Calculated properties

the gas-phase reaction Al(OEt)3 + H2S → Al(OEt)2(SH) + EtOH was studied in CCSD(T)//PBE0-D3(BJ) (remark: not checked against measurements), where its reaction enthalpy change, ΔH_rxn (298 K) equals 24.8 kJ mol⁻¹.
gas-phase silyl group transfer between MoCl4 and SiH2Cl2 producing Mo(SiHCl2)Cl3 and HCl was studied in PBE0-D3(BJ)//ωB97X-D3(BJ) (remark: not checked against measurements), where its enthalpy change from reactants to products at 298 K equals 67.3 kJ mol⁻¹.
the gas-phase reaction Hf(CH3)2Cp2 + Si(NH2)4 → Hf(NHSi(NH2)3)(CH3)2Cp + CpH (second reactant: a molecular model of an amino group; surface modeled: silicon nitride) was studied in PW6B95-D3(BJ)//ωB97X-D3(BJ) (remark: not checked against measurements; the new group bends back onto the metal, which a surface may not allow), where its enthalpy change from reactants to products at 298 K equals 46.0 kJ mol⁻¹.
Within CCSD(T)//PBE0-D3(BJ), the gas-phase reaction SnMe3(NHEt) → SnMe3(NH2) + C2H4 (remark: not checked against measurements) is found to have a reaction enthalpy change, ΔH_rxn (298 K) of 59.6 kJ mol⁻¹.
the gas-phase reaction TiCl3(NEt2) → TiHCl3 + EtN=CHMe was studied in PBE0-D3(BJ) (remark: not checked against measurements), where its reaction enthalpy change, ΔH_rxn (298 K) equals 227.3 kJ mol⁻¹ and its reaction entropy change at 298 K, 1 bar equals 178 J/(mol K).
the gas-phase reaction Si3H8 + H2O → SiH(SiH3)2(OH) + H2 was studied in r2SCAN-D4//PBE0-D3(BJ), where its reaction enthalpy change, ΔH_rxn (298 K) equals -59.3 kJ mol⁻¹.
the gas-phase reaction YI3 + NH3 → YI2(NH2) + HI was studied in PBE0-D3(BJ) (remark: not checked against measurements), where its reaction enthalpy change, ΔH_rxn (298 K) equals 100.4 kJ mol⁻¹ and its reaction entropy change at 298 K, 1 bar equals 12 J/(mol K).
the gas-phase reaction SiCl3N(C(CH3)(NCH(CH3)2))(CH(CH3)2) → SiCl3NHCH(CH3)2 + CH3CH(CH3)NCCH2 was studied in r2SCAN+rVV10//PBE0-D3(BJ) (remark: not checked against measurements), where its molar enthalpy of reaction at 298 K equals 138.4 kJ mol⁻¹.
Within r2SCAN+rVV10//PBE0-D3(BJ), the gas-phase reaction cyclo[CH(CH(CH3)2)CH2CH2CH(CH3)CH2CH2] → cyclo[CH(CH(CH3)2)CH2CH2CH(CH3)CHCH] + H2 (remark: not checked against measurements) is found to have a molar enthalpy of reaction at 298 K of 117.0 kJ mol⁻¹.
Within ωB97M-V//ωB97X-D3(BJ), the gas-phase ligand exchange Ga(CH3)3 + Si2H6 → GaH(CH3)2 + CH3SiH2SiH3 (remark: not checked against measurements) is found to have an enthalpy change from reactants to products at 298 K of -7.6 kJ mol⁻¹, a Gibbs free energy of reaction at 100 °C and 1 bar of -12.8 kJ mol⁻¹, a Gibbs free energy of reaction at 200 °C and 1 bar of -14.4 kJ mol⁻¹, a Gibbs free energy of reaction at 300 °C and 1 bar of -16.1 kJ mol⁻¹ and a Gibbs free energy of reaction at 400 °C and 1 bar of -17.8 kJ mol⁻¹.
Within rev-vdW-DF2//PBE0-D3(BJ), the gas-phase reaction CHCCHCHCHO → CHCHCCH + HCO (remark: not checked against measurements) is found to have a molar enthalpy of reaction at 298 K of 411.9 kJ mol⁻¹.
the gas-phase reaction Si(vinyl)(NMe2)3 → SiH(NMe2)3 + C2H2 was studied in CCSD(T)//PBE0-D3(BJ) (remark: not checked against measurements), where its reaction enthalpy change, ΔH_rxn (298 K) equals 178.0 kJ mol⁻¹.
Within PBE0-D3(BJ)//ωB97X-D3(BJ), the gas-phase abstraction MoH2Cp2 + OH → MoHCp2 + H2O (remark: the same calculation in ωB97M-V missed its lab check on transition metals' reaction enthalpies) is found to have an enthalpy change from reactants to products at 298 K of -206.7 kJ mol⁻¹.
the gas-phase silylation RuCl2(CO)3 + SiH4 → Ru(SiH3)Cl(CO)3 + HCl was studied in r2SCAN-D4//ωB97X-D3(BJ) (remark: not checked against measurements), where its enthalpy change from reactants to products at 298 K equals -23.2 kJ mol⁻¹.
the gas-phase reaction SeH(OH) → Se + H2O was studied in PBE0-D3(BJ) (remark: not checked against measurements), where its reaction enthalpy change, ΔH_rxn (298 K) equals 83.6 kJ mol⁻¹ and its reaction entropy change at 298 K, 1 bar equals 103 J/(mol K).
the gas-phase ligand exchange RuOF4 + Si2H6 → RuH(O)F3 + SiH3SiH2F was studied in ωB97M-V//ωB97X-D3(BJ) (remark: not checked against measurements; a species has a lower, rearranged form), where its enthalpy change from reactants to products at 298 K equals -158.6 kJ mol⁻¹, its Gibbs free energy of reaction at 100 °C and 1 bar equals -170.5 kJ mol⁻¹, its Gibbs free energy of reaction at 200 °C and 1 bar equals -173.4 kJ mol⁻¹, its Gibbs free energy of reaction at 300 °C and 1 bar equals -176.3 kJ mol⁻¹ and its Gibbs free energy of reaction at 400 °C and 1 bar equals -179.1 kJ mol⁻¹.